Calculated properties

Task: estimate the r2SCAN result for sulfur trapped by the silicon vacancy in orthorhombic titanium monosilicide (Pnma) (7 Ti and 2 Si around the sulfur atom).
Answer: ħω_min of the three S normal modes (frozen host) 29 meV, ħω_2 of S in the frozen host (ω1 ≤ ω2 ≤ ω3) 34 meV and highest vibrational mode energy ħω of S (host atoms fixed) 34 meV

Q: What does r2SCAN give for the complex formed by a vacancy on the N sublattice and a S dopant on a N site in hexagonal gallium nitride (net magnetization 0 μB (q = +2), 1 μB (q = +1)) (remark: the pair isn't bound at some charges; this method missed its lab check)?
A: The E(2+/1+) - E_VBM is 1.74 eV and the E_CBM - E(2+/1+) is 0.63 eV.

Q: What does rev-vdW-DF2 give for a 5-atom Al nanocluster on a single-layer 1T-HfS₂ nanosheet (adsorption only, no surface reaction) (remark: the same calculation in r2SCAN+rVV10 missed its lab check)?
A: The E_upright/heaped − E_flat is 0.13 eV.

Task: estimate the LAK ΔSCF on r²SCAN geometries result for a Ga atom (with a share of the trapped electrons; neighbours O at 1.88 and 1.92 Å; H at 1.65 Å; nearest metal Ga at 2.52 Å; 1.15 Å from the defect) at an O vacancy holding one H (charge -1; as H on metal; the missing O was bonded to 2 Ga and 1 Zn; nearest metals Ga at 1.2 Å, Ga at 1.7 Å, Zn at 2.7 Å, Ga at 3.5 Å and Zn at 3.6 Å) in amorphous GaZnO_x (Ga/Zn = 1/1) (remark: not checked against measurements; a learned potential made the glass; metals trap two of the electrons; without the cell's charged background, about 0.2 eV higher per unit of positive charge).
Answer: Ga 2p chemical shift in binding energy, referenced to the average of all Ga sites in the defect-free film -0.30 eV

Q: What does r²SCAN with HSE06 band edges give for an Au dopant on a Ge site in alpha-quartz germanium dioxide (under the most favourable growth conditions for the dopant, Δμ_Au = 0 eV and Δμ_Ge = -3.08 eV relative to the elemental phases) (remark: an unsure finite-size correction; not checked against measurements)?
A: The defect formation energy at the valence band maximum (q = -3) is 17.57 eV.

Task: estimate the TASK result for V_N near the Si₃N₄/Al₀.₂₅Ga₀.₇₅N interface on the polar faces of Al₀.₂₅Ga₀.₇₅N (d = 1.5 Å into a-Si₃N₄ from the metal-polar (0001) Al₀.₂₅Ga₀.₇₅N interface (#1), site coordinated by 1 Ga and 2 Si) (remark: one site in one model; the defect moves or rebonds away from this site; not converged with the cell's size; the same calculation in HSE06 missed its lab check).
Answer: +1/-1 CTL relative to the Al₀.₂₅Ga₀.₇₅N VBM 2.02 eV

Q: What does DD-r²SCAN give for the complex formed by a N dopant on an O site and a N dopant on an O site in rhombohedral perovskite lanthanum aluminate (charge-state-specific ground-state geometry) (remark: not checked against measurements)?
A: The E(4+/3+) - E_VBM is 1.34 eV.

Q: What does HISS give for a Si dangling bond (backed by two C and one N) with an added Cl near the nitrided SiO₂/4H-SiC(112̄0) interface (site 0.7 Å into 4H-SiC from slab interface 2) (remark: one site in one model; shallow levels aren't counted; a lower structure may be missing)?
A: The lowest-energy charge state throughout the 4H-SiC gap is 0.00 e.

Q: What does r²SCAN+rVV10 give for Ge(100)-(2×1), with one Cl on each dimer atom, after adsorbing 12.5 O per nm² (1.28 nm² cell) (remark: a rebuilt layer, which a real surface needn't reach; from a provisional projection)?
A: The mean O–Ge pair ICOHP for added O located more than 0.6 Å below the topmost of its 2 bonded Ge is -7.60 eV and the mean ICOBI per O–Ge bond for added O coordinated to 2 Ge and lying more than 0.6 Å below at least one of them is 0.78.

Task: estimate the optB88-vdW//rev-vdW-DF2 result for the reaction PtO(acac)* → PtO* + acac* on Pt(111) (acac: acetylacetonate) (remark: this method puts whole depositions too far uphill).
Answer: reaction energy for separately adsorbed reactants and products 0.57 eV

Task: estimate the HSE06 result for an Ag dopant on a Si site in zinc-blende Si₀.₅Ge₀.₅ (an ordered alloy, charge -2, spin 1/2, about C1 symmetry, nucleus: Si with 4 Ge at 2.40 Å, 6.04 Å from the atom with the most spin) (remark: the isotropic part lacks core polarization).
Answer: ²⁹Si Fermi contact term -13.1 MHz and A_dip(²⁹Si) (A∥ = A_iso + 2A_dip) -2.24 MHz

Q: What does HSE06 give for a Pt dopant on an Al site in α-alumina (R3̄c) (net magnetization 1 μB (q = +2), 0 μB (q = +1)) (remark: from an extrapolated curve; such barriers missed their lab check, and real ones can be far lower)?
A: The Marcus barrier for hole capture in charge state +1 is 0.18 eV.

Task: estimate the r2SCAN result for polar orthorhombic (Pca21) HfO2 with Si on 3.12% of the cation sites and Ce on 3.12% of the cation sites (stress-free, one quasi-random Hf30SiCeO64 cell, uniform polarization reversal with oxygen crossing the cation planes, through Pbcm) (remark: not checked against measurements).
Answer: polarisation switching barrier 184.0 meV per formula unit, end-point energy difference of the switching path (final minus initial) at fixed dopant arrangement -0.1 meV per formula unit and Ps along c (ΔP/2) 75.5 μC/cm2

Q: What does HSE06-D3(BJ)//r²SCAN+rVV10 with a CCSD(T) cluster correction give for the reaction N-H* + GeF4 → N-GeF3* + HF (first ligand exchange) on (0001) face of β-Si₃N₄ bearing 6.0 NH₂ and 6.0 NH per 100 Å² (calculated in a cell of 1.50 square nanometers) (remark: not checked against measurements)?
A: The reactant adsorption energy (negative if bound) is -1.33 eV, the net energy change from isolated reactants to isolated products is -0.48 eV, the energy of reaction with all products still adsorbed, relative to the isolated reactants is -0.62 eV and the volatile by-product desorption energy is 0.14 eV.

Task: estimate the DD-PBE0 on HSE06 geometries result for an Ir dopant on a Ti site in rutile titanium dioxide (P4₂/mnm) (charge +1, spin 1, about D2h symmetry, nucleus: Ti with 6 O at 1.88 to 2.05 Å, 3.61 Å from the atom with the most spin, mean of 4 alike) (remark: hardly checked against measurements for such a metal).
Answer: ⁴⁷Ti isotropic hyperfine coupling constant -0.19 MHz and axial component of the ⁴⁷Ti hyperfine tensor, (A∥ − a_iso)/2 -0.30 MHz

Q: What does RPBE//rev-vdW-DF2 give for CH3 adsorbed on Al/Ir-terminated IrAl(110) precovered with 7.8 Cl per nm² (1.02 nm² cell) (remark: the same calculation in rev-vdW-DF2 missed its lab check on clean surfaces; the layer rearranges into a higher form than its reference, and a lower one may exist)?
A: The adsorption energy ΔE_ads (exothermic negative) is -0.41 eV and the change in adsorption energy relative to the clean surface (positive = weaker binding) is 1.16 eV.

Q: What does DD-r²SCAN give for C on O's site next to Sc on Hf's site in HfO2 (Pca21) (in its lowest form at each charge) (remark: not checked against measurements)?
A: The lowest principal elastic dipole moment at charge -1 and EF = Ev (positive sign: defect expands the lattice) is -1.4 eV, the intermediate principal value of the elastic dipole tensor (positive = expansive) for charge state -1, Fermi level at the VBM is 15.2 eV and the highest elastic dipole principal value for the defect with charge -1, Fermi level at the top of the valence band (expansion positive) is 17.8 eV.

Q: What does r²SCAN + harmonic transition-state theory give for diffusion of interstitial He in tetragonal ruthenium dioxide (P4₂/mnm) (in the direction of most rapid transport, [001]) (remark: not checked against measurements; run without spin, though r2SCAN would give the crystal moments; rough, as the barrier is comparable to kT)?
A: The common logarithm of the diffusion constant in m² s⁻¹ at 100 °C is -8.0, the common logarithm of the diffusion constant in m² s⁻¹ at 400 °C is -7.5, the common logarithm of the diffusion constant in m² s⁻¹ at 800 °C is -7.2, the apparent activation energy of the diffusion coefficient at 400 °C is 0.08 eV and the log10 of the diffusion pre-exponential factor D0 (m²/s) at 400 °C is -6.8.

Q: What does r²SCAN-D4//ωB97X-D3(BJ) give for the gas-phase protolysis Nb(OH)2F3 + H2O → Nb(OH)3F2 + HF (remark: the same calculation in ωB97M-V missed its lab check on transition metals' reaction enthalpies)?
A: The enthalpy change of the reaction at 298 K is 38.8 kJ/mol.

Q: What does HSE06 give for a Ni dopant on an Al site in wurtzite aluminum nitride (P6₃mc) (charge 0, spin 3/2, about C3v symmetry, nucleus: Ni with 4 N at 1.93 to 1.95 Å, part of the defect and with the most spin)?
A: The net spin within the atom's Voronoi cell is 1.978 electrons, the local s-channel spin population (PAW-sphere projection) is -0.001 electrons, the p-orbital spin population in the atom's PAW sphere is 0.055 electrons and the Nd↑ − Nd↓ in the atom's PAW sphere is 1.840 electrons.

Q: What does rev-vdW-DF2//r²SCAN+rVV10 give for the ligand transfer F* + SiFCl3 → Cl* + SiF2Cl2, which hands Cl to a top La atom (originally bonded to 9 F) on LaF₃ (0001) surface (simulation cell with a 1.33 nm² cross-section parallel to the surface) (remark: not checked against measurements; other bonds change too)?
A: The reaction energy from the most stable bound state found to the separated products is 0.47 eV.

Task: estimate the LDA result for RP-structured Ca₄Hf₃O₁₀ (film with +2% equibiaxial strain in the (001) plane, P21/c symmetry, Ruddlesden-Popper prototype cell axes, a ≤ b) (remark: the same calculation in PBEsol on the r2SCAN+rVV10 structure missed its lab check; the Ruddlesden-Popper cell can't hold tilts that may lower it).
Answer: ε∞ along a 4.31, ε∞ along b 4.31 and ε^∞_cc 4.20

Task: estimate the ωB97X-D3(BJ) result for the product complex of the vapor-phase ligand redistribution RuOF₄ + Al(C₂H₅)₃ → RuO(C₂H₅)F₃ + Al(C₂H₅)₂F (total electron spin 0).
Answer: entropy relative to the separated reactants at 298 K and 1 bar -186.7 J/(mol K), r(F–Al) for the extra bond linking the two reactants 1.82 Å, MBO(F–Al) for the additional bond between reactants 1 and 2 0.55 and Σq_Hirshfeld (atoms of reactant 1) -0.18 e

Q: What does r2SCAN give for a Re dopant on a Ti site in hexagonal titanium silicon carbide (P6₃/mmc) (lowest-energy inequivalent site) (remark: not checked against measurements)?
A: The Re impurity formation energy, referenced to bulk Re and bulk Ti is 1.66 eV.